Calculated properties

[Boltzmann equation in r2SCAN+rVV10, with Be's mass set to 118.7] chalcopyrite BeSnP2, temperature: 300, grain: 20, mass of: Be, mass: 118.7: share of the lattice thermal conductivity that is tunnelling between modes at 300 K by the Boltzmann equation in r2SCAN, with one element's mass changed = 0.53 %, share of the heat-carrying phonons' scattering that is by four-phonon collisions at 300 K by the Boltzmann equation in r2SCAN, with one element's mass changed = 19.3 %, free path beyond which half of the heat is carried at 300 K by the Boltzmann equation in r2SCAN, with one element's mass changed = 171.3 nm, lattice thermal conductivity along a at 300 K by the Boltzmann equation in r2SCAN, with one element's mass changed = 50.73 W/(m K), lattice thermal conductivity along b at 300 K by the Boltzmann equation in r2SCAN, with one element's mass changed = 50.73 W/(m K), lattice thermal conductivity along c at 300 K by the Boltzmann equation in r2SCAN, with one element's mass changed = 48.75 W/(m K)
[Boltzmann equation in r2SCAN, with P's mass set to 121.8] ordered AlSb0.5P0.5 (I-42d), temperature: 300, mass of: P, mass: 121.8: share of the lattice thermal conductivity that is tunnelling between modes at 300 K by the Boltzmann equation in r2SCAN, with one element's mass changed = 0.32 %, share of the heat-carrying phonons' scattering that is by four-phonon collisions at 300 K by the Boltzmann equation in r2SCAN, with one element's mass changed = 24.8 %, free path beyond which half of the heat is carried at 300 K by the Boltzmann equation in r2SCAN, with one element's mass changed = 251.8 nm, lattice thermal conductivity along a at 300 K by the Boltzmann equation in r2SCAN, with one element's mass changed = 66.55 W/(m K), lattice thermal conductivity along b at 300 K by the Boltzmann equation in r2SCAN, with one element's mass changed = 66.55 W/(m K), lattice thermal conductivity along c at 300 K by the Boltzmann equation in r2SCAN, with one element's mass changed = 58.86 W/(m K)
[Boltzmann equation in r2SCAN, with Ga's mass set to 114.8] Zn3GaAlO6 (R3m), temperature: 300, grain: 20, mass of: Ga, mass: 114.8: share of the lattice thermal conductivity that is tunnelling between modes at 300 K by the Boltzmann equation in r2SCAN, with one element's mass changed = 2.00 %, share of the heat-carrying phonons' scattering that is by four-phonon collisions at 300 K by the Boltzmann equation in r2SCAN, with one element's mass changed = 6.0 %, free path beyond which half of the heat is carried at 300 K by the Boltzmann equation in r2SCAN, with one element's mass changed = 33.0 nm, lattice thermal conductivity along a at 300 K by the Boltzmann equation in r2SCAN, with one element's mass changed = 14.63 W/(m K), lattice thermal conductivity along b at 300 K by the Boltzmann equation in r2SCAN, with one element's mass changed = 14.63 W/(m K), lattice thermal conductivity along c at 300 K by the Boltzmann equation in r2SCAN, with one element's mass changed = 8.98 W/(m K)
[Boltzmann equation in r2SCAN, with Zn's mass set to 9] chalcopyrite zinc silicon diphosphide (I-42d), temperature: 300, mass of: Zn, mass: 9.0: share of the lattice thermal conductivity that is tunnelling between modes at 300 K by the Boltzmann equation in r2SCAN, with one element's mass changed = 0.50 %, share of the heat-carrying phonons' scattering that is by four-phonon collisions at 300 K by the Boltzmann equation in r2SCAN, with one element's mass changed = 6.8 %, free path beyond which half of the heat is carried at 300 K by the Boltzmann equation in r2SCAN, with one element's mass changed = 477.5 nm, lattice thermal conductivity along a at 300 K by the Boltzmann equation in r2SCAN, with one element's mass changed = 87.21 W/(m K), lattice thermal conductivity along b at 300 K by the Boltzmann equation in r2SCAN, with one element's mass changed = 87.21 W/(m K), lattice thermal conductivity along c at 300 K by the Boltzmann equation in r2SCAN, with one element's mass changed = 93.87 W/(m K)
[Boltzmann equation in r2SCAN+rVV10, with S's mass set to 127.6] ordered MgTe0.5S0.5 (I-42d), temperature: 300, mass of: S, mass: 127.6: share of the lattice thermal conductivity that is tunnelling between modes at 300 K by the Boltzmann equation in r2SCAN, with one element's mass changed = 1.65 %, share of the heat-carrying phonons' scattering that is by four-phonon collisions at 300 K by the Boltzmann equation in r2SCAN, with one element's mass changed = 13.4 %, free path beyond which half of the heat is carried at 300 K by the Boltzmann equation in r2SCAN, with one element's mass changed = 73.2 nm, lattice thermal conductivity along a at 300 K by the Boltzmann equation in r2SCAN, with one element's mass changed = 12.95 W/(m K), lattice thermal conductivity along b at 300 K by the Boltzmann equation in r2SCAN, with one element's mass changed = 12.95 W/(m K), lattice thermal conductivity along c at 300 K by the Boltzmann equation in r2SCAN, with one element's mass changed = 11.96 W/(m K)
[Boltzmann equation in r2SCAN, with Ga's mass set to 121.8] gallium antimonate (P21/c), temperature: 300, mass of: Ga, mass: 121.8: share of the lattice thermal conductivity that is tunnelling between modes at 300 K by the Boltzmann equation in r2SCAN, with one element's mass changed = 1.54 %, share of the heat-carrying phonons' scattering that is by four-phonon collisions at 300 K by the Boltzmann equation in r2SCAN, with one element's mass changed = 6.1 %, free path beyond which half of the heat is carried at 300 K by the Boltzmann equation in r2SCAN, with one element's mass changed = 39.9 nm, lattice thermal conductivity along a at 300 K by the Boltzmann equation in r2SCAN, with one element's mass changed = 17.63 W/(m K), lattice thermal conductivity along b at 300 K by the Boltzmann equation in r2SCAN, with one element's mass changed = 15.27 W/(m K), lattice thermal conductivity along c at 300 K by the Boltzmann equation in r2SCAN, with one element's mass changed = 19.50 W/(m K)
[Boltzmann equation in r2SCAN, with Ca's mass set to 87.6] dolomite calcium magnesium dicarbonate, temperature: 300, mass of: Ca, mass: 87.6: share of the lattice thermal conductivity that is tunnelling between modes at 300 K by the Boltzmann equation in r2SCAN, with one element's mass changed = 5.37 %, share of the heat-carrying phonons' scattering that is by four-phonon collisions at 300 K by the Boltzmann equation in r2SCAN, with one element's mass changed = 11.1 %, free path beyond which half of the heat is carried at 300 K by the Boltzmann equation in r2SCAN, with one element's mass changed = 22.4 nm, lattice thermal conductivity along a at 300 K by the Boltzmann equation in r2SCAN, with one element's mass changed = 6.07 W/(m K), lattice thermal conductivity along b at 300 K by the Boltzmann equation in r2SCAN, with one element's mass changed = 6.07 W/(m K), lattice thermal conductivity along c at 300 K by the Boltzmann equation in r2SCAN, with one element's mass changed = 5.01 W/(m K)
[Boltzmann equation in r2SCAN, with Os's mass set to 101.1] OsGe (P213), temperature: 300, mass of: Os, mass: 101.1: share of the lattice thermal conductivity that is tunnelling between modes at 300 K by the Boltzmann equation in r2SCAN, with one element's mass changed = 1.00 %, share of the heat-carrying phonons' scattering that is by four-phonon collisions at 300 K by the Boltzmann equation in r2SCAN, with one element's mass changed = 5.0 %, free path beyond which half of the heat is carried at 300 K by the Boltzmann equation in r2SCAN, with one element's mass changed = 41.8 nm, lattice thermal conductivity along a at 300 K by the Boltzmann equation in r2SCAN, with one element's mass changed = 10.87 W/(m K), lattice thermal conductivity along b at 300 K by the Boltzmann equation in r2SCAN, with one element's mass changed = 10.87 W/(m K), lattice thermal conductivity along c at 300 K by the Boltzmann equation in r2SCAN, with one element's mass changed = 10.87 W/(m K)
[Boltzmann equation in r2SCAN, with Ga's mass set to 206] CuGaSiSe4 (I-4), temperature: 300, mass of: Ga, mass: 206.0: share of the lattice thermal conductivity that is tunnelling between modes at 300 K by the Boltzmann equation in r2SCAN, with one element's mass changed = 0.94 %, share of the heat-carrying phonons' scattering that is by four-phonon collisions at 300 K by the Boltzmann equation in r2SCAN, with one element's mass changed = 8.6 %, free path beyond which half of the heat is carried at 300 K by the Boltzmann equation in r2SCAN, with one element's mass changed = 140.7 nm, lattice thermal conductivity along a at 300 K by the Boltzmann equation in r2SCAN, with one element's mass changed = 5.56 W/(m K), lattice thermal conductivity along b at 300 K by the Boltzmann equation in r2SCAN, with one element's mass changed = 5.56 W/(m K), lattice thermal conductivity along c at 300 K by the Boltzmann equation in r2SCAN, with one element's mass changed = 7.23 W/(m K)
[Boltzmann equation in r2SCAN, with Al's mass set to 69.7] InAlO3 (P63/mmc), temperature: 300, mass of: Al, mass: 69.7: share of the lattice thermal conductivity that is tunnelling between modes at 300 K by the Boltzmann equation in r2SCAN, with one element's mass changed = 1.00 %, share of the heat-carrying phonons' scattering that is by four-phonon collisions at 300 K by the Boltzmann equation in r2SCAN, with one element's mass changed = 2.9 %, free path beyond which half of the heat is carried at 300 K by the Boltzmann equation in r2SCAN, with one element's mass changed = 140.8 nm, lattice thermal conductivity along a at 300 K by the Boltzmann equation in r2SCAN, with one element's mass changed = 32.13 W/(m K), lattice thermal conductivity along b at 300 K by the Boltzmann equation in r2SCAN, with one element's mass changed = 32.13 W/(m K), lattice thermal conductivity along c at 300 K by the Boltzmann equation in r2SCAN, with one element's mass changed = 28.81 W/(m K)
[Boltzmann equation in r2SCAN, with Ag's mass set to 63.5] Ag2ZnSnS4 (I-42m), temperature: 300, mass of: Ag, mass: 63.5: share of the lattice thermal conductivity that is tunnelling between modes at 300 K by the Boltzmann equation in r2SCAN, with one element's mass changed = 10.65 %, share of the heat-carrying phonons' scattering that is by four-phonon collisions at 300 K by the Boltzmann equation in r2SCAN, with one element's mass changed = 34.6 %, free path beyond which half of the heat is carried at 300 K by the Boltzmann equation in r2SCAN, with one element's mass changed = 16.4 nm, lattice thermal conductivity along a at 300 K by the Boltzmann equation in r2SCAN, with one element's mass changed = 1.70 W/(m K), lattice thermal conductivity along b at 300 K by the Boltzmann equation in r2SCAN, with one element's mass changed = 1.70 W/(m K), lattice thermal conductivity along c at 300 K by the Boltzmann equation in r2SCAN, with one element's mass changed = 1.16 W/(m K)
[Boltzmann equation in r2SCAN, with Ba's mass set to 87.6] Ba2CaWO6 (I4/m), temperature: 300, mass of: Ba, mass: 87.6: share of the lattice thermal conductivity that is tunnelling between modes at 300 K by the Boltzmann equation in r2SCAN, with one element's mass changed = 22.17 %, share of the heat-carrying phonons' scattering that is by four-phonon collisions at 300 K by the Boltzmann equation in r2SCAN, with one element's mass changed = 29.3 %, free path beyond which half of the heat is carried at 300 K by the Boltzmann equation in r2SCAN, with one element's mass changed = 2.3 nm, lattice thermal conductivity along a at 300 K by the Boltzmann equation in r2SCAN, with one element's mass changed = 1.65 W/(m K), lattice thermal conductivity along b at 300 K by the Boltzmann equation in r2SCAN, with one element's mass changed = 1.65 W/(m K), lattice thermal conductivity along c at 300 K by the Boltzmann equation in r2SCAN, with one element's mass changed = 1.70 W/(m K)
[Boltzmann equation in r2SCAN+rVV10, with Hg's mass set to 65.4] ordered Hg0.5Cd0.5Te (P-4m2), temperature: 300, mass of: Hg, mass: 65.4: share of the lattice thermal conductivity that is tunnelling between modes at 300 K by the Boltzmann equation in r2SCAN, with one element's mass changed = 7.00 %, share of the heat-carrying phonons' scattering that is by four-phonon collisions at 300 K by the Boltzmann equation in r2SCAN, with one element's mass changed = 47.0 %, free path beyond which half of the heat is carried at 300 K by the Boltzmann equation in r2SCAN, with one element's mass changed = 15.3 nm, lattice thermal conductivity along a at 300 K by the Boltzmann equation in r2SCAN, with one element's mass changed = 1.31 W/(m K), lattice thermal conductivity along b at 300 K by the Boltzmann equation in r2SCAN, with one element's mass changed = 1.31 W/(m K), lattice thermal conductivity along c at 300 K by the Boltzmann equation in r2SCAN, with one element's mass changed = 1.44 W/(m K)
[Boltzmann equation in r2SCAN, with Hg's mass set to 24.3] ordered HgSn0.5Si0.5P2 (I-4), temperature: 300, mass of: Hg, mass: 24.3: share of the lattice thermal conductivity that is tunnelling between modes at 300 K by the Boltzmann equation in r2SCAN, with one element's mass changed = 2.39 %, share of the heat-carrying phonons' scattering that is by four-phonon collisions at 300 K by the Boltzmann equation in r2SCAN, with one element's mass changed = 14.2 %, free path beyond which half of the heat is carried at 300 K by the Boltzmann equation in r2SCAN, with one element's mass changed = 135.0 nm, lattice thermal conductivity along a at 300 K by the Boltzmann equation in r2SCAN, with one element's mass changed = 7.23 W/(m K), lattice thermal conductivity along b at 300 K by the Boltzmann equation in r2SCAN, with one element's mass changed = 7.23 W/(m K), lattice thermal conductivity along c at 300 K by the Boltzmann equation in r2SCAN, with one element's mass changed = 6.80 W/(m K)
[Boltzmann equation in r2SCAN, with Ba's mass set to 87.6] ordered Ba0.25Sr0.75O (Cmmm), temperature: 300, mass of: Ba, mass: 87.6: share of the lattice thermal conductivity that is tunnelling between modes at 300 K by the Boltzmann equation in r2SCAN, with one element's mass changed = 8.00 %, share of the heat-carrying phonons' scattering that is by four-phonon collisions at 300 K by the Boltzmann equation in r2SCAN, with one element's mass changed = 12.0 %, free path beyond which half of the heat is carried at 300 K by the Boltzmann equation in r2SCAN, with one element's mass changed = 28.8 nm, lattice thermal conductivity along a at 300 K by the Boltzmann equation in r2SCAN, with one element's mass changed = 4.85 W/(m K), lattice thermal conductivity along b at 300 K by the Boltzmann equation in r2SCAN, with one element's mass changed = 4.52 W/(m K), lattice thermal conductivity along c at 300 K by the Boltzmann equation in r2SCAN, with one element's mass changed = 5.01 W/(m K)
[Boltzmann equation in r2SCAN, with In's mass set to 65.4] CuZn2InSe4 (I-42m), temperature: 300, grain: 20, mass of: In, mass: 65.4: share of the lattice thermal conductivity that is tunnelling between modes at 300 K by the Boltzmann equation in r2SCAN, with one element's mass changed = 2.01 %, share of the heat-carrying phonons' scattering that is by four-phonon collisions at 300 K by the Boltzmann equation in r2SCAN, with one element's mass changed = 14.6 %, free path beyond which half of the heat is carried at 300 K by the Boltzmann equation in r2SCAN, with one element's mass changed = 132.4 nm, lattice thermal conductivity along a at 300 K by the Boltzmann equation in r2SCAN, with one element's mass changed = 8.34 W/(m K), lattice thermal conductivity along b at 300 K by the Boltzmann equation in r2SCAN, with one element's mass changed = 8.34 W/(m K), lattice thermal conductivity along c at 300 K by the Boltzmann equation in r2SCAN, with one element's mass changed = 8.46 W/(m K)